Calculated properties

gaseous Co(allyl)(CO)2, name: (allyl)dicarbonylcobalt by B2GP-PLYP-D3(BJ)//ωB97X-D3(BJ) (remark: not checked against measurements) -> electron affinity at the fixed neutral geometry -0.12 eV